Computed values

* Ag2 Cd1 S2 Se2 Si1 (No. 7): DFT-PBEsol (remark: doubtful) mh* (harmonic average over directions) 0.821 m₀
* B1 Ga1 Ta2 (No. 160): WC electronic DOS in a window of about ±0.2 eV centered on the Fermi energy 0.317 states/eV per atom, mean Fermi speed 4.897 10⁵ m/s
* Ga1 Ge2 Sb1 (No. 122), under 3 GPa pressure: DFT-r2SCAN lowest zone-center optical phonon frequency (negative if imaginary) 59.31 cm⁻¹
* ordered Hf₀.₅Ti₀.₅S₂ (No. 31): SCAN+rVV10 (remark: doubtful: it includes the strain energy of another functional's geometry) formation enthalpy -1.55 eV atom⁻¹
* Be1 Ge1 Na2 S1 Se3 (No. 1): DFT-PBEsol (remark: without LO-TO splitting) ω_max(Γ) 546 cm⁻¹
* Cs2 Sb1 Te4 Y1 (No. 10): LDA (VWN) calculated bandgap 1.17 eV
* Ga3 Pt2 Sr1 (No. 191): DFT-PBEsol mean atomic volume 18.4 Å³ per atom
* Ge2 O6 Ti1 (No. 162): SevenNet-l3i5 (machine-learned potential) Hill shear modulus 120.3 GPa, polycrystalline Young's modulus (Hill) 303.7 GPa, c11 380.5 GPa, c12 151.4 GPa, c13 136.9 GPa, c33 313.1 GPa